cyclo[CCHCHCHCH]_ad + O_ad → cyclo[CCCHCHCH]_ad + OH_ad on the (100) surface of Ir by harmonic transition-state theory on optB88-vdW//rev-vdW-DF2 (remark: the same calculation in rev-vdW-DF2 missed its lab check on barriers) -> log10 of the forward rate constant in s⁻¹ at 200 °C, per site at unit coverages 2.3, log10 of the forward rate constant in s⁻¹ at 300 °C, per site at unit coverages 4.1, log10 of the forward rate constant in s⁻¹ at 400 °C, per site at unit coverages 5.4, 300 °C reverse rate constant per site at unit coverages, log10(k/s⁻¹) 3.5
reaction Ru(Me-amd)2(CO)2* → Ru(CH3NC(CH3)NCH2)(Me-amd)(CO)2* + H* on Al-terminated RuAl(100) precovered with 22.3 Ru per nm², 1.61 nm² cell, Me-amd: N,N'-dimethylacetamidinate by harmonic transition-state theory on rev-vdW-DF2 (remark: this method missed its lab check on clean surfaces' barriers; an adsorbed state may be short-lived; the search may have missed a lower arrangement of the layer; may be too fast, as any rise to the separated fragments isn't counted) -> log10 of the forward rate constant in s⁻¹ at 200 °C 8.8, log10 of the forward rate constant in s⁻¹ at 300 °C 9.6, log10 of the forward rate constant in s⁻¹ at 400 °C 10.2
the reaction Co(Me-amd)2* → Co(Me-amd)* + Me-amd* on Si-terminated CoSi2(111) precovered with 8.1 H per nm², 1.49 nm² cell, Me-amd: N,N'-dimethylacetamidinate by harmonic transition-state theory on rev-vdW-DF2 (remark: this method missed its lab check on clean surfaces' barriers; it may split as it lands; the layer has a lower arrangement that the search missed; the saddle has no imaginary mode on a rigid slab; may be too fast, as any rise to the separated fragments isn't counted) -> log10 of the forward rate constant in s⁻¹ at 200 °C 6.5, log10 of the forward rate constant in s⁻¹ at 300 °C 7.4, log10 of the forward rate constant in s⁻¹ at 400 °C 8.1
reaction Ru(PhEt)(chd)* → Ru(chd)* + PhEt* on Ru(0001) precovered with 3.8 NH per nm², 1.59 nm² cell, PhEt: ethylbenzene, chd: 1,3-cyclohexadiene by harmonic transition-state theory on rev-vdW-DF2 (remark: this method missed its lab check on clean surfaces' barriers; may be too fast, as any rise to the separated fragments isn't counted) -> log10 of the forward rate constant in s⁻¹ at 200 °C 1.3, log10 of the forward rate constant in s⁻¹ at 300 °C 3.3, log10 of the forward rate constant in s⁻¹ at 400 °C 4.7
CH3CH2I* → CH3CHI* + H* on Mo(110) precovered with 1.8 CH2CHCHCH2/nm², simulation cell of 1.12 nm² in the surface plane by harmonic transition-state theory on optB88-vdW//rev-vdW-DF2 (remark: the same calculation in rev-vdW-DF2 missed its lab check on clean surfaces' barriers; the layer has a lower arrangement that the search missed; only an estimate, as no saddle converged; may be too fast, as any rise to the separated fragments isn't counted; a reactant or product has no intact minimum; further bonds break past the saddle) -> log10 of the forward rate constant in s⁻¹ at 200 °C 12.1, log10 of the forward rate constant in s⁻¹ at 300 °C 12.2, log10 of the forward rate constant in s⁻¹ at 400 °C 12.3
the reaction Ti(CH3)Cl3* → Ti(CH2)Cl3* + H* on Si/Ti-terminated C54-TiSi2(131) (axes a < b < c) by harmonic transition-state theory on rev-vdW-DF2 (remark: this method missed its lab check on barriers; a lower path, on which other bonds change too, may exist; it probably has a faster way to split) -> log10 of the forward rate constant in s⁻¹ at 200 °C 1.3, log10 of the forward rate constant in s⁻¹ at 300 °C 3.4, log10 of the forward rate constant in s⁻¹ at 400 °C 4.9, 300 °C reverse rate constant per site at unit coverages, log10(k/s⁻¹) -0.1, log10 of the fraction of gas-phase collisions with the surface that lead to reaction at 300 °C 0.0
the reaction Rh(cod)(Cp)* → Rh(cod)* + (Cp)* on Rh(111) precovered with 7.6 CO per nm², 1.57 nm² cell, cod: 1,5-cyclooctadiene by harmonic transition-state theory on RPBE//rev-vdW-DF2 (remark: the path may rise further; only an estimate, as no saddle converged; may be too fast, as any rise to the separated fragments isn't counted; the reactant is unbound in this method, so this means little) -> log10 of the forward rate constant in s⁻¹ at 200 °C 8.0, log10 of the forward rate constant in s⁻¹ at 300 °C 8.7, log10 of the forward rate constant in s⁻¹ at 400 °C 9.3
*CH3O → *CH3 + *O on Ni2Al3(10-11) (Al-terminated) by harmonic transition-state theory on optB88-vdW//rev-vdW-DF2 (remark: the same calculation in rev-vdW-DF2 missed its lab check on barriers) -> log10 of the forward rate constant in s⁻¹ at 200 °C -1.8, log10 of the forward rate constant in s⁻¹ at 300 °C 1.0, log10 of the forward rate constant in s⁻¹ at 400 °C 3.0, 300 °C reverse rate constant per site at unit coverages, log10(k/s⁻¹) -14.3
reaction AlH(Me-amd)* → Al(Me-amd)* + H* on Al-terminated NiAl(100), Me-amd: N,N'-dimethylacetamidinate by harmonic transition-state theory on optB88-vdW//rev-vdW-DF2 (remark: the same calculation in rev-vdW-DF2 missed its lab check on barriers) -> log10 of the forward rate constant in s⁻¹ at 200 °C 4.4, log10 of the forward rate constant in s⁻¹ at 300 °C 5.9, log10 of the forward rate constant in s⁻¹ at 400 °C 7.0, 300 °C reverse rate constant per site at unit coverages, log10(k/s⁻¹) 5.3
reaction Hf(HCl)CpNCl* → HfCpNCl* + HCl* on Hf/N-terminated HfN(100) by harmonic transition-state theory on r2SCAN+rVV10//rev-vdW-DF2 (remark: the same calculation in rev-vdW-DF2 missed its lab check on barriers; an earlier saddle may be higher; a reactant or product has no intact minimum) -> log10 of the forward rate constant in s⁻¹ at 200 °C 5.5, log10 of the forward rate constant in s⁻¹ at 300 °C 7.0, log10 of the forward rate constant in s⁻¹ at 400 °C 8.0
the reaction Cu(hfac)(vtms)* → Cu(hfac)* + vtms* on Al/Cu-terminated η2-CuAl(001) (axes b < c < a), hfac: hexafluoroacetylacetonate, vtms: vinyltrimethylsilane, SiC5H12 by harmonic transition-state theory on optB88-vdW//rev-vdW-DF2 (remark: the same calculation in rev-vdW-DF2 missed its lab check on barriers; it probably has a faster way to split; only an estimate, as no saddle converged) -> log10 of the forward rate constant in s⁻¹ at 200 °C 7.0, log10 of the forward rate constant in s⁻¹ at 300 °C 8.1, log10 of the forward rate constant in s⁻¹ at 400 °C 8.9, 300 °C reverse rate constant per site at unit coverages, log10(k/s⁻¹) 2.8, log10 of the fraction of gas-phase collisions with the surface that lead to reaction at 300 °C 0.0
the reaction Al(N(CH3)2)Br* → AlBr* + N(CH3)2* on Al-terminated D023-ZrAl3(110) by harmonic transition-state theory on optB88-vdW//rev-vdW-DF2 (remark: the same calculation in rev-vdW-DF2 missed its lab check on barriers) -> log10 of the forward rate constant in s⁻¹ at 200 °C 4.0, log10 of the forward rate constant in s⁻¹ at 300 °C 5.7, log10 of the forward rate constant in s⁻¹ at 400 °C 6.8, 300 °C reverse rate constant per site at unit coverages, log10(k/s⁻¹) 7.2
the reaction C6H6* → cyclo[CCHCHCHCHCH]* + H* on Si/Ti-terminated Ti5Si3(0001) by harmonic transition-state theory on optB88-vdW//rev-vdW-DF2 (remark: the same calculation in rev-vdW-DF2 missed its lab check on barriers; the program warned about an electronic state) -> log10 of the forward rate constant in s⁻¹ at 200 °C 3.0, log10 of the forward rate constant in s⁻¹ at 300 °C 4.7, log10 of the forward rate constant in s⁻¹ at 400 °C 6.0, 300 °C reverse rate constant per site at unit coverages, log10(k/s⁻¹) -2.3, log10 of the fraction of gas-phase collisions with the surface that lead to reaction at 300 °C 0.0
adsorbed SiH3CH3 → adsorbed SiH2CH3 + adsorbed H on Ni/Si-terminated NiSi(111) bearing 0.6 iPr-dad ligands per nm², 1.54 nm² cell, iPr-dad: 1,4-diisopropyl-1,4-diazabutadiene by harmonic transition-state theory on rev-vdW-DF2 (remark: this method missed its lab check on clean surfaces' barriers; an adsorbed state may be short-lived; the saddle is mainly another motion than the bond's breaking) -> log10 of the forward rate constant in s⁻¹ at 200 °C 9.1, log10 of the forward rate constant in s⁻¹ at 300 °C 9.5, log10 of the forward rate constant in s⁻¹ at 400 °C 9.8
*SiFN(CH3)2 → *SiN(CH3)2 + *F on Mo5Si3(110) (Si-terminated) by harmonic transition-state theory on r2SCAN+rVV10//rev-vdW-DF2 (remark: the same calculation in rev-vdW-DF2 missed its lab check on barriers) -> log10 of the forward rate constant in s⁻¹ at 200 °C 4.5, log10 of the forward rate constant in s⁻¹ at 300 °C 5.9, log10 of the forward rate constant in s⁻¹ at 400 °C 6.9, 300 °C reverse rate constant per site at unit coverages, log10(k/s⁻¹) 7.8
the reaction AlH3* + CuCl* → AlH3Cl* + Cu* on Al/Cu-terminated θ-CuAl2(101) by harmonic transition-state theory on r2SCAN+rVV10//rev-vdW-DF2 (remark: the same calculation in rev-vdW-DF2 missed its lab check on barriers) -> log10 of the forward rate constant in s⁻¹ at 200 °C, per site at unit coverages 9.5, log10 of the forward rate constant in s⁻¹ at 300 °C, per site at unit coverages 10.0, log10 of the forward rate constant in s⁻¹ at 400 °C, per site at unit coverages 10.4, 300 °C reverse rate constant per site at unit coverages, log10(k/s⁻¹) 10.3
SiHCl* dissociation to SiCl* and H* on Mo/Si-terminated t-MoSi2(110) by harmonic transition-state theory on RPBE//rev-vdW-DF2 (remark: no saddle was found on the path) -> log10 of the forward rate constant in s⁻¹ at 200 °C 13.0, log10 of the forward rate constant in s⁻¹ at 300 °C 13.1, log10 of the forward rate constant in s⁻¹ at 400 °C 13.1, 300 °C reverse rate constant per site at unit coverages, log10(k/s⁻¹) 12.6
reaction CHCHCHCHC* + O* → CCHCHCHC* + OH* on the Pt(111) surface by harmonic transition-state theory on optB88-vdW//rev-vdW-DF2 (remark: the same calculation in rev-vdW-DF2 missed its lab check on barriers) -> log10 of the forward rate constant in s⁻¹ at 200 °C, per site at unit coverages 0.4, log10 of the forward rate constant in s⁻¹ at 300 °C, per site at unit coverages 2.6, log10 of the forward rate constant in s⁻¹ at 400 °C, per site at unit coverages 4.2, 300 °C reverse rate constant per site at unit coverages, log10(k/s⁻¹) -0.8